First-principles data

## amorphous In-Ga mixed oxide with a molar In-to-Ga ratio of 2:1, H on metal at an O vacancy holding two H (charge +2)
r²SCAN results
remark: such values missed their lab check, which had only other elements; a learned potential made the glass; some sites include a lasting rearrangement of the glass
mean magnitude of the ²H quadrupolar coupling constant C_Q over 8 sites: 0.054 MHz
lowest absolute value of C_Q(²H) across 8 sites: 0.031 MHz
largest absolute ²H quadrupole coupling constant C_Q among 8 sites: 0.079 MHz
variability (1 SD) in the magnitude of the ²H QCC (C_Q) across 8 sites: 0.018 MHz

## gaseous Sb(vinyl)2, name: divinylantimony
binary-encounter-Bethe (BEB) theory on G0W0 levels//ωB97X-D3(BJ) results
remark: not checked against measurements
Maxwell-averaged electron ionisation rate coefficient ⟨σv⟩ at Te = 2 eV: 9.9e-16 m³/s
Maxwell-averaged electron ionisation rate coefficient ⟨σv⟩ at Te = 3 eV: 5.9e-15 m³/s
Maxwell-averaged electron ionisation rate coefficient ⟨σv⟩ at Te = 5 eV: 3e-14 m³/s
Maxwell-averaged electron ionisation rate coefficient ⟨σv⟩ at Te = 10 eV: 1.3e-13 m³/s